Relaxed structures from a DFT study of a Ge vacancy near the interface of SiO2 on Ge(001)

They can include metastable forms and reference structures, such as a clean host or a free molecule. Learned potentials proposed many of the starting structures, and made any amorphous part.

A periodic cell (Ge95H4O71Si30), relaxed in HSE06:
200
Lattice="11.3532 0 0 0 11.3532 0 -0.0758 -0.4005 28.642" pbc="T T T"
O 0.001 5.707 0.404
O 5.662 11.207 0.428
Ge 9.831 10.115 0.641
Ge 6.946 6.884 0.802
Ge 10.291 4.389 0.906
Ge 6.703 1.124 1.074
Ge 2.023 1.845 1.123
Ge 3.666 3.695 1.08
Ge 4.525 10.042 1.093
Ge 1.157 6.797 1.175
Ge 8.462 5.5 2.178
Ge 11.191 8.591 2.178
Ge 0.081 2.752 2.322
Ge 8.465 11.29 2.292
Ge 5.482 2.74 2.405
Ge 5.679 8.335 2.355
Ge 2.884 11.304 2.415
Ge 2.732 5.475 2.463
Ge 9.848 7.041 3.625
Ge 9.925 1.342 3.687
Ge 7.054 4.138 3.686
Ge 7.126 9.79 3.747
Ge 1.35 9.852 3.684
Ge 4.214 6.948 3.753
Ge 4.253 1.288 3.933
Ge 1.349 4.125 3.917
Ge 8.491 2.74 5.122
Ge 2.776 8.412 5.12
Ge 11.325 11.271 5.143
Ge 5.67 5.56 5.157
Ge 11.258 5.636 5.154
Ge 8.51 8.388 5.179
Ge 5.716 11.196 5.224
Ge 2.8 2.716 5.293
Ge 1.353 1.302 6.641
Ge 7.134 1.305 6.607
Ge 4.266 4.159 6.623
Ge 9.869 4.187 6.57
Ge 1.38 7.002 6.589
Ge 7.061 6.993 6.59
Ge 4.207 9.809 6.576
Ge 9.932 9.829 6.583
Ge 2.807 -0.11 8.015
Ge 8.548 -0.107 8.045
Ge 5.685 2.717 8.018
Ge 11.288 2.764 8.012
Ge 2.825 5.585 8.018
Ge 8.472 5.58 8.014
Ge -0.007 8.432 8.027
Ge 5.631 8.406 7.998
Ge 4.247 1.298 9.432
Ge 1.409 4.132 9.431
Ge 7.087 4.15 9.441
Ge 9.91 6.996 9.427
Ge 7.056 9.836 9.416
Ge 9.939 1.337 9.495
Ge 4.236 7.014 9.452
Ge 1.398 9.859 9.463
Ge 0.002 5.574 10.827
Ge 5.66 5.567 10.836
Ge 8.483 8.433 10.831
Ge 5.641 -0.118 10.879
Ge 0.073 -0.039 10.94
Ge 2.854 2.719 10.872
Ge 8.444 2.711 10.897
Ge 2.83 8.466 10.864
Ge 9.972 4.095 12.219
Ge 7.083 6.984 12.242
Ge 1.389 7.054 12.222
Ge 9.856 9.931 12.223
Ge 4.289 4.131 12.267
Ge 6.947 1.346 12.354
Ge 4.234 9.854 12.363
Ge 1.609 1.28 12.466
Ge 8.514 5.51 13.564
Ge 2.865 5.624 13.574
Ge 11.309 8.524 13.567
Ge 8.442 -0.036 13.713
Ge 0.038 2.688 13.697
Ge 5.65 8.382 13.689
Ge 5.381 2.607 13.899
Ge 3.071 -0.152 14.14
Ge 7.101 4.039 14.888
Ge 9.928 6.997 14.85
Ge 1.411 4.251 14.981
Ge 9.955 1.306 15.131
Ge 4.214 6.989 15.143
Ge 6.97 9.885 15.094
Ge 1.399 9.718 15.188
Ge 3.341 3.09 16.141
Ge 0.409 6.146 16.242
Ge 5.07 -0.215 16.27
Ge 5.675 5.371 16.303
Ge 8.657 8.53 16.292
Ge 8.715 2.968 16.36
Ge 2.274 7.808 16.426
Ge 11.064 10.924 16.504
O 9.92 9.621 16.781
O 4.339 4.336 16.866
H 9.65 4.005 16.983
O 5.57 1.272 17.126
O 2.597 2.434 17.649
O 8.02 2.068 17.714
O 6.739 5.66 17.709
O 4.536 10.185 17.695
O 10.823 5.981 17.75
O 8.209 7.864 17.841
H 2.522 8.099 17.902
O 11.296 -0.042 18.219
O 5.567 7.819 18.182
Si 6.56 1.809 18.317
Si 6.98 7.061 18.489
O 1.273 4.505 18.682
O 5.955 3.147 18.949
Si 5.104 9.21 18.858
Si 2.281 3.284 18.994
Si 0.119 5.528 19.161
O 8.876 10.717 19.278
Si 10.482 10.722 19.494
O 6.715 0.833 19.578
O 3.585 3.965 19.628
O 6.439 9.695 19.615
O 0.717 6.843 19.891
O 3.975 8.889 19.948
O 10.917 9.21 19.88
Si 7.466 10.848 20.041
Si 5.095 3.813 20.11
O 10.379 4.802 20.088
O 7.362 6.98 20.077
O 1.646 2.38 20.183
O 5.592 5.292 20.448
O 10.841 0.327 20.736
Si 0.403 8.174 20.76
O 9.479 2.567 21.169
Si 6.898 5.873 21.168
Si 9.54 4.178 21.314
O 8.045 4.75 21.285
Si 3.318 8.393 21.326
O 1.778 8.874 21.256
O 3.297 6.769 21.449
O 5.154 3.024 21.524
O 7.701 10.801 21.628
Si 1.619 2.859 21.737
O 1.65 4.507 21.733
Si 10.411 1.409 21.832
O 11.005 7.69 22.118
O 0.359 2.147 22.431
Si 2.611 5.653 22.41
O 2.889 2.381 22.596
O 4.109 9.073 22.564
O 10.269 4.537 22.72
O 6.491 6.369 22.664
Si 4.228 3.25 22.834
O 9.614 0.639 23.011
Si 8.1 0.088 23.055
O 3.81 4.799 23.095
O 7.136 1.336 23.391
O 1.698 6.506 23.437
O 4.854 0.107 23.561
Si 0.327 7.369 23.562
Si 4.327 9.973 23.893
O 5.014 2.692 24.108
Si 5.757 1.269 24.222
Si 9.887 5.097 24.183
O 8.301 5.295 24.152
Si 7.056 6.293 24.192
O 7.894 10.323 24.195
O 0.629 8.776 24.284
O 10.642 6.5 24.432
O 7.554 7.771 24.57
O 2.897 10.151 24.606
O 5.476 9.323 24.845
Si 7.083 9.229 25.057
Si 1.637 9.464 25.327
O 10.209 4.102 25.418
O 6.122 5.728 25.41
O 6.069 1.019 25.794
O 8.294 2.424 26.097
O 0.819 10.552 26.214
O 2.238 8.309 26.285
Si 9.195 3.672 26.609
H 9.638 7.942 26.633
O 7.541 9.366 26.615
Si 6.859 2.051 26.763
O 5.997 3.438 26.835
Si 6.529 4.971 26.807
O 8.159 4.898 26.947
Si 8.629 8.555 27.521
Si 0.83 10.849 27.812
Si 2.467 8.353 27.876
O 9.944 3.251 27.967
O 1.688 0.833 28.099
O 5.942 5.717 28.128
O 7.17 1.468 28.218
O 3.964 8.805 28.25
H 3.95 3.648 28.286
O 10.759 -0.337 28.549
O 2.096 6.916 28.468
O 7.963 7.484 28.503
O 1.482 9.508 28.498

A periodic cell (Ge95H4O71Si30, charge -1, net moment 1 μB), relaxed in HSE06:
200
Lattice="11.3532 0 0 0 11.3532 0 -0.0758 -0.4005 28.642" pbc="T T T"
O 11.332 5.701 0.384
O 5.642 11.209 0.38
Ge 9.839 10.102 0.66
Ge 6.936 6.867 0.796
Ge 10.276 4.378 0.89
Ge 6.696 1.108 1.047
Ge 2.001 1.837 1.106
Ge 3.648 3.678 1.053
Ge 4.512 10.037 1.05
Ge 1.141 6.784 1.155
Ge 8.435 5.47 2.158
Ge 11.18 8.569 2.17
Ge 0.055 2.733 2.3
Ge 5.653 8.325 2.321
Ge 8.44 11.268 2.279
Ge 5.464 2.717 2.37
Ge 2.712 5.455 2.435
Ge 2.86 11.284 2.374
Ge 9.82 7.015 3.592
Ge 9.898 1.324 3.664
Ge 7.027 4.109 3.66
Ge 4.19 6.931 3.718
Ge 1.337 9.835 3.657
Ge 7.095 9.768 3.722
Ge 4.225 1.263 3.888
Ge 1.324 4.105 3.887
Ge 8.456 2.712 5.096
Ge 5.638 5.532 5.121
Ge 11.222 5.609 5.116
Ge 2.748 8.386 5.086
Ge 8.477 8.356 5.14
Ge 11.299 11.243 5.107
Ge 2.773 2.683 5.249
Ge 5.672 11.17 5.185
Ge 9.836 4.16 6.532
Ge 1.339 6.979 6.541
Ge 7.032 6.958 6.549
Ge 4.174 9.776 6.542
Ge 9.897 9.798 6.536
Ge 1.331 1.269 6.599
Ge 7.078 1.278 6.562
Ge 4.228 4.126 6.581
Ge 5.639 2.689 7.986
Ge 11.263 2.733 7.951
Ge 8.433 5.545 7.979
Ge 2.774 5.552 7.955
Ge 5.597 8.363 7.951
Ge 11.296 8.391 7.984
Ge 2.767 11.198 7.978
Ge 8.485 11.205 7.97
Ge 4.2 1.255 9.39
Ge 9.874 1.304 9.379
Ge 1.363 4.115 9.376
Ge 7.045 4.124 9.407
Ge 4.197 6.957 9.385
Ge 9.864 6.958 9.399
Ge 1.349 9.804 9.415
Ge 7.021 9.79 9.36
Ge 11.287 -0.098 10.81
Ge 2.794 2.698 10.798
Ge 8.44 2.674 10.811
Ge 5.597 5.526 10.805
Ge 11.301 5.53 10.802
Ge 2.786 8.383 10.796
Ge 8.421 8.383 10.802
Ge 5.633 11.199 10.812
Ge 4.277 4.037 12.226
Ge 9.896 4.074 12.204
Ge 1.374 6.971 12.199
Ge 7.003 6.961 12.231
Ge 4.2 9.787 12.245
Ge 9.801 9.872 12.191
Ge 1.397 1.272 12.257
Ge 6.969 1.325 12.251
Ge 11.287 8.473 13.518
Ge 2.822 5.479 13.555
Ge 8.417 5.464 13.563
Ge 2.858 -0.109 13.717
Ge 8.348 -0.111 13.683
Ge 11.307 2.651 13.683
Ge 5.576 8.373 13.707
Ge 5.345 2.406 13.787
Ge 9.887 6.956 14.804
Ge 7.005 3.944 14.875
Ge 1.444 4.079 15.035
Ge 9.85 1.24 15.111
Ge 4.145 6.888 15.081
Ge 1.385 9.754 15.097
Ge 6.804 9.945 15.16
Ge 0.405 6.099 16.185
Ge 8.598 8.524 16.234
Ge 3.334 2.657 16.276
Ge 8.749 3.031 16.33
Ge 5.52 5.227 16.295
Ge 2.247 7.81 16.318
H 9.817 4.118 16.498
Ge 11.012 10.884 16.466
Ge 5.026 0.209 16.594
O 4.308 4.044 16.818
O 9.918 9.54 16.771
O 6.359 1.094 17.402
O 10.899 6.013 17.747
O 8.201 7.671 17.72
O 2.507 2.298 17.841
O 6.393 5.712 17.779
H 2.522 8.119 17.79
O 4.439 10.483 17.935
O 8.36 2.622 18.017
O 5.648 8.146 18.096
O 11.272 -0.046 18.179
Si 6.868 7.118 18.42
Si 7.005 1.966 18.591
O 1.27 4.467 18.759
Si 5.112 9.419 18.934
O 5.998 3.105 19.093
Si 2.282 3.264 19.101
Si 0.169 5.567 19.162
O 8.937 10.541 19.321
Si 10.535 10.731 19.498
O 3.614 3.993 19.615
O 6.377 10.015 19.72
O 7.296 1.095 19.916
O 0.818 6.87 19.882
O 11.076 9.267 19.915
O 7.213 7.06 20.027
O 4.077 8.849 20.024
O 10.407 4.912 20.113
Si 5.086 3.801 20.185
Si 7.619 10.899 20.171
O 1.723 2.397 20.353
O 5.577 5.264 20.578
O 10.805 0.419 20.707
Si 0.507 8.183 20.774
O 9.509 2.671 21.219
Si 6.886 5.952 21.166
Si 9.571 4.282 21.326
O 8.088 4.888 21.283
O 1.865 8.873 21.327
Si 3.401 8.389 21.394
O 3.362 6.771 21.542
O 5.047 2.99 21.587
O 7.85 10.651 21.747
Si 10.414 1.477 21.848
O 1.698 4.54 21.843
Si 1.638 2.895 21.887
O 11.071 7.677 22.106
O 0.348 2.182 22.514
Si 2.66 5.682 22.514
O 4.173 9.075 22.641
O 10.306 4.632 22.733
O 6.523 6.475 22.671
O 2.852 2.431 22.834
Si 4.224 3.273 22.949
O 9.656 0.688 23.042
Si 8.175 0.067 23.124
O 3.851 4.832 23.22
O 7.163 1.3 23.375
O 1.738 6.549 23.521
O 4.853 0.144 23.581
Si 0.358 7.407 23.573
Si 4.355 10.008 23.945
Si 5.801 1.274 24.231
O 5.099 2.719 24.164
Si 9.906 5.168 24.195
O 8.32 5.356 24.156
Si 7.07 6.349 24.197
O 0.638 8.844 24.244
O 7.976 10.369 24.331
O 10.658 6.571 24.46
O 7.56 7.815 24.626
O 2.92 10.184 24.65
O 5.512 9.4 24.914
Si 7.113 9.271 25.137
Si 1.633 9.496 25.319
O 10.223 4.153 25.416
O 6.13 5.74 25.393
O 6.115 1.008 25.801
O 8.31 2.447 26.072
O 0.796 10.569 26.205
O 2.196 8.31 26.263
Si 9.206 3.696 26.593
H 9.643 7.941 26.641
O 7.541 9.365 26.703
Si 6.888 2.06 26.76
O 6.016 3.442 26.834
Si 6.535 4.981 26.789
O 8.163 4.914 26.937
Si 8.651 8.535 27.561
Si 0.81 10.853 27.804
O 9.948 3.249 27.944
Si 2.442 8.349 27.852
O 1.67 0.837 28.077
O 5.936 5.734 28.099
O 7.203 1.474 28.213
O 3.943 8.802 28.207
H 3.921 3.627 28.255
O 2.075 6.912 28.443
O 8.007 7.441 28.532
O 1.464 9.506 28.479
O 10.745 -0.338 28.553

A periodic cell (Ge95H4O71Si30, charge -2), relaxed in HSE06:
200
Lattice="11.3532 0 0 0 11.3532 0 -0.0758 -0.4005 28.642" pbc="T T T"
O 11.328 5.698 0.385
O 5.636 11.207 0.38
Ge 9.833 10.098 0.67
Ge 6.93 6.866 0.798
Ge 10.271 4.376 0.896
Ge 6.687 1.106 1.053
Ge 1.992 1.831 1.112
Ge 3.64 3.673 1.06
Ge 4.506 10.035 1.057
Ge 1.135 6.78 1.161
Ge 8.428 5.467 2.162
Ge 11.174 8.565 2.179
Ge 0.047 2.73 2.307
Ge 5.647 8.322 2.326
Ge 8.434 11.268 2.286
Ge 5.455 2.712 2.379
Ge 2.705 5.45 2.443
Ge 2.852 11.28 2.381
Ge 9.811 7.011 3.601
Ge 9.89 1.321 3.675
Ge 7.019 4.107 3.666
Ge 4.184 6.927 3.727
Ge 1.329 9.831 3.667
Ge 7.088 9.765 3.731
Ge 4.216 1.256 3.897
Ge 1.317 4.099 3.896
Ge 8.445 2.709 5.105
Ge 5.63 5.526 5.131
Ge 11.214 5.604 5.125
Ge 2.74 8.381 5.096
Ge 8.468 8.352 5.15
Ge 11.29 11.239 5.119
Ge 5.662 11.165 5.196
Ge 2.765 2.676 5.261
Ge 9.827 4.155 6.543
Ge 9.886 9.793 6.548
Ge 1.321 1.263 6.613
Ge 7.067 1.274 6.573
Ge 4.22 4.119 6.592
Ge 1.33 6.972 6.552
Ge 7.022 6.954 6.561
Ge 4.163 9.77 6.555
Ge 5.626 2.681 8
Ge 11.25 2.726 7.965
Ge 2.766 5.544 7.968
Ge 8.425 5.54 7.99
Ge 5.585 8.356 7.966
Ge 11.289 8.387 7.993
Ge 2.756 11.191 7.995
Ge 8.473 11.203 7.983
Ge 4.189 1.25 9.412
Ge 9.864 1.294 9.398
Ge 1.357 4.102 9.39
Ge 7.035 4.118 9.419
Ge 4.181 6.951 9.402
Ge 9.856 6.954 9.409
Ge 1.336 9.794 9.432
Ge 7.001 9.791 9.374
Ge 11.292 -0.088 10.83
Ge 2.758 2.666 10.827
Ge 8.426 2.667 10.829
Ge 5.587 5.518 10.818
Ge 11.296 5.524 10.811
Ge 2.79 8.389 10.815
Ge 8.41 8.384 10.806
Ge 5.595 11.172 10.841
Ge 4.259 4.02 12.231
Ge 9.895 4.066 12.215
Ge 1.363 6.971 12.202
Ge 6.989 6.969 12.237
Ge 9.795 9.866 12.19
Ge 1.437 1.187 12.318
Ge 6.947 1.31 12.261
Ge 4.104 9.835 12.303
Ge 11.289 8.484 13.53
Ge 2.818 5.476 13.556
Ge 8.421 5.479 13.564
Ge 8.347 -0.111 13.684
Ge -0.031 2.624 13.667
Ge 5.541 8.394 13.685
Ge 5.348 2.416 13.816
Ge 3.052 0.086 13.918
Ge 9.893 6.962 14.795
Ge 7.021 3.964 14.88
Ge 1.464 4.048 15.033
Ge 1.432 9.79 15.02
Ge 9.863 1.229 15.111
Ge 4.144 6.896 15.077
Ge 6.788 9.95 15.148
Ge 0.421 6.091 16.164
Ge 8.593 8.528 16.222
Ge 3.416 2.646 16.273
Ge 8.774 3.034 16.319
Ge 5.527 5.248 16.297
Ge 2.23 7.831 16.281
Ge 11.039 10.851 16.439
H 9.854 4.108 16.483
Ge 5.055 0.266 16.583
O 4.314 4.08 16.848
O 9.893 9.556 16.779
O 6.436 1.059 17.43
O 10.917 6.018 17.739
O 8.201 7.682 17.721
O 2.539 2.304 17.829
O 6.37 5.746 17.8
H 2.509 8.117 17.759
O 4.436 10.529 17.916
O 8.394 2.659 18.025
O 5.658 8.198 18.098
O 11.266 -0.057 18.165
Si 6.861 7.152 18.421
Si 7.056 1.972 18.595
O 1.319 4.497 18.748
Si 5.102 9.47 18.92
O 6.019 3.093 19.086
Si 2.306 3.27 19.08
Si 0.198 5.577 19.145
O 8.927 10.515 19.328
Si 10.527 10.729 19.479
O 3.633 3.972 19.648
O 6.344 10.076 19.739
O 7.36 1.125 19.938
O 0.831 6.882 19.882
O 11.079 9.276 19.926
O 7.194 7.098 20.035
O 4.062 8.886 20.007
O 10.452 4.907 20.11
Si 5.117 3.789 20.184
Si 7.621 10.914 20.176
O 1.706 2.409 20.323
O 5.605 5.251 20.584
O 10.785 0.43 20.687
Si 0.511 8.189 20.774
O 9.51 2.692 21.223
Si 6.9 5.972 21.161
Si 9.596 4.302 21.318
O 8.126 4.936 21.273
O 1.865 8.875 21.341
Si 3.406 8.401 21.377
O 3.377 6.779 21.521
O 5.094 2.979 21.592
Si 10.413 1.488 21.831
O 1.703 4.547 21.831
O 7.847 10.653 21.755
Si 1.641 2.901 21.857
O 11.075 7.674 22.106
O 0.356 2.183 22.494
Si 2.674 5.686 22.489
O 4.184 9.076 22.63
O 10.325 4.64 22.733
O 6.534 6.483 22.672
O 2.865 2.433 22.791
Si 4.237 3.27 22.929
O 9.658 0.704 23.033
Si 8.18 0.077 23.123
O 3.864 4.831 23.192
O 7.165 1.307 23.383
O 1.758 6.553 23.505
O 4.856 0.143 23.578
Si 0.374 7.404 23.567
Si 4.365 10.004 23.936
Si 5.799 1.276 24.231
O 5.085 2.715 24.165
Si 9.921 5.169 24.195
O 8.335 5.366 24.155
Si 7.084 6.357 24.195
O 0.65 8.84 24.241
O 7.991 10.381 24.336
O 10.684 6.565 24.466
O 7.579 7.822 24.625
O 2.934 10.173 24.65
O 5.526 9.399 24.902
Si 7.127 9.278 25.134
Si 1.643 9.49 25.319
O 10.226 4.148 25.415
O 6.142 5.748 25.39
O 6.111 1.01 25.801
O 8.31 2.443 26.075
O 0.807 10.566 26.201
O 2.2 8.303 26.265
Si 9.208 3.692 26.593
H 9.646 7.951 26.647
O 7.546 9.372 26.702
Si 6.885 2.061 26.761
O 6.018 3.445 26.822
Si 6.538 4.984 26.787
O 8.166 4.912 26.934
Si 8.65 8.539 27.568
Si 0.806 10.848 27.802
O 9.949 3.247 27.944
Si 2.439 8.343 27.856
O 1.661 0.833 28.079
O 5.934 5.731 28.095
O 7.19 1.478 28.215
O 3.938 8.798 28.211
H 3.912 3.621 28.26
O 2.068 6.907 28.445
O 10.735 -0.349 28.537
O 7.995 7.432 28.515
O 1.458 9.5 28.476

A periodic cell (Ge95H4O71Si30, charge -3, net moment 1 μB), relaxed in HSE06:
200
Lattice="11.3532 0 0 0 11.3532 0 -0.0758 -0.4005 28.642" pbc="T T T"
O 11.335 5.701 0.376
O 5.64 11.214 0.371
Ge 9.833 10.1 0.674
Ge 6.935 6.864 0.79
Ge 10.274 4.381 0.888
Ge 6.69 1.111 1.054
Ge 1.993 1.836 1.111
Ge 3.64 3.677 1.058
Ge 4.511 10.044 1.053
Ge 1.136 6.782 1.166
Ge 8.428 5.466 2.158
Ge 11.175 8.568 2.182
Ge 0.048 2.736 2.303
Ge 5.653 8.327 2.317
Ge 8.435 11.272 2.286
Ge 5.456 2.717 2.377
Ge 2.707 5.453 2.445
Ge 2.855 11.285 2.378
Ge 9.811 7.013 3.599
Ge 9.893 1.326 3.674
Ge 7.021 4.109 3.665
Ge 4.189 6.933 3.723
Ge 1.332 9.836 3.666
Ge 7.09 9.767 3.729
Ge 4.217 1.261 3.895
Ge 1.316 4.103 3.897
Ge 8.447 2.712 5.105
Ge 5.633 5.532 5.13
Ge 11.215 5.609 5.126
Ge 2.744 8.387 5.094
Ge 8.471 8.355 5.15
Ge 11.293 11.244 5.119
Ge 5.664 11.168 5.193
Ge 2.767 2.682 5.259
Ge 9.827 4.16 6.543
Ge 9.889 9.799 6.548
Ge 1.326 1.268 6.613
Ge 7.067 1.278 6.572
Ge 4.218 4.127 6.592
Ge 1.332 6.981 6.552
Ge 7.026 6.957 6.561
Ge 4.168 9.775 6.556
Ge 5.624 2.685 7.997
Ge 11.255 2.734 7.962
Ge 8.425 5.543 7.994
Ge 2.766 5.554 7.971
Ge 5.589 8.358 7.966
Ge 11.293 8.396 7.996
Ge 2.762 11.198 7.995
Ge 8.473 11.208 7.982
Ge 4.19 1.259 9.417
Ge 9.869 1.302 9.39
Ge 1.354 4.115 9.392
Ge 7.031 4.117 9.419
Ge 4.186 6.956 9.408
Ge 9.858 6.96 9.41
Ge 1.347 9.804 9.435
Ge 7.003 9.794 9.374
Ge 11.301 -0.072 10.823
Ge 2.754 2.678 10.827
Ge 8.427 2.666 10.819
Ge 5.58 5.508 10.823
Ge 11.294 5.535 10.817
Ge 2.805 8.406 10.822
Ge 8.413 8.387 10.806
Ge 5.603 11.18 10.84
Ge 9.881 4.069 12.212
Ge 1.382 6.978 12.2
Ge 6.984 6.965 12.231
Ge 9.81 9.878 12.175
Ge 1.43 1.21 12.325
Ge 6.96 1.311 12.262
Ge 4.249 4.017 12.251
Ge 4.12 9.852 12.318
Ge 11.301 8.5 13.508
Ge 2.802 5.48 13.568
Ge 8.415 5.483 13.567
Ge 8.352 -0.133 13.676
Ge -0.032 2.668 13.669
Ge 5.573 8.404 13.68
Ge 5.336 2.379 13.815
Ge 3.066 0.129 13.919
Ge 9.896 6.986 14.781
Ge 6.985 3.961 14.874
Ge 1.435 9.822 15.004
Ge 9.855 1.243 15.089
Ge 1.44 4.081 15.079
Ge 4.148 6.921 15.059
Ge 6.81 9.939 15.174
Ge 0.406 6.121 16.128
Ge 8.612 8.531 16.184
Ge 3.367 2.713 16.268
Ge 8.743 3.031 16.311
Ge 5.497 5.259 16.299
Ge 2.219 7.851 16.256
Ge 11.033 10.871 16.429
H 9.819 4.107 16.495
Ge 5.02 0.203 16.579
O 9.903 9.566 16.776
O 4.243 4.169 16.9
O 6.409 1.013 17.44
O 10.92 6.039 17.726
O 8.231 7.682 17.696
H 2.5 8.136 17.735
O 2.513 2.321 17.844
O 6.415 5.73 17.773
O 8.361 2.641 18.018
O 4.437 10.483 17.968
O 5.682 8.165 18.11
O 11.261 -0.039 18.165
Si 6.904 7.133 18.395
Si 7.027 1.941 18.583
O 1.34 4.536 18.759
Si 5.124 9.426 18.942
O 5.983 3.06 19.08
Si 2.277 3.273 19.091
Si 0.195 5.596 19.126
O 8.938 10.515 19.345
Si 10.537 10.735 19.478
O 3.602 3.909 19.747
O 6.364 10.031 19.77
O 7.344 1.111 19.94
O 0.83 6.886 19.887
O 11.101 9.285 19.923
O 7.248 7.068 20.014
O 4.102 8.822 20.041
O 10.445 4.919 20.091
Si 5.119 3.775 20.193
Si 7.624 10.905 20.182
O 1.607 2.429 20.315
O 5.603 5.256 20.534
O 10.799 0.41 20.712
Si 0.521 8.194 20.773
Si 6.907 5.95 21.128
O 9.543 2.682 21.212
Si 9.601 4.293 21.295
O 8.115 4.891 21.264
Si 3.415 8.367 21.396
O 1.881 8.864 21.351
O 3.368 6.748 21.548
O 5.173 3.014 21.632
Si 10.427 1.477 21.844
O 7.852 10.657 21.766
Si 1.624 2.892 21.854
O 1.674 4.536 21.873
O 11.08 7.684 22.107
O 0.366 2.161 22.535
Si 2.656 5.666 22.518
O 6.534 6.461 22.643
O 2.892 2.406 22.718
O 10.321 4.644 22.715
O 4.183 9.038 22.661
Si 4.246 3.259 22.926
O 9.652 0.713 23.049
Si 8.176 0.082 23.131
O 3.843 4.807 23.223
O 7.157 1.308 23.397
O 1.748 6.549 23.53
O 4.864 0.117 23.586
Si 0.367 7.405 23.568
Si 4.365 9.982 23.951
O 8.329 5.356 24.141
Si 5.79 1.261 24.242
O 5.048 2.686 24.186
Si 9.915 5.166 24.176
Si 7.08 6.349 24.167
O 0.642 8.841 24.248
O 7.982 10.383 24.344
O 10.667 6.567 24.457
O 7.574 7.817 24.592
O 2.933 10.168 24.662
O 5.523 9.384 24.926
Si 7.128 9.265 25.132
Si 1.637 9.488 25.324
O 10.224 4.144 25.396
O 6.14 5.747 25.37
O 6.11 1.003 25.814
O 8.312 2.441 26.071
O 0.803 10.568 26.201
O 2.19 8.299 26.27
Si 9.211 3.694 26.58
H 9.669 7.953 26.646
O 7.554 9.344 26.697
Si 6.887 2.063 26.761
O 6.021 3.449 26.812
Si 6.54 4.989 26.77
O 8.169 4.915 26.913
Si 8.667 8.529 27.569
Si 0.804 10.852 27.803
O 9.956 3.258 27.931
Si 2.439 8.348 27.86
O 1.66 0.837 28.075
O 5.94 5.742 28.074
O 7.196 1.49 28.218
O 3.938 8.813 28.201
H 3.909 3.624 28.257
O 10.731 -0.346 28.532
O 2.078 6.913 28.454
O 8.022 7.409 28.508
O 1.456 9.505 28.476
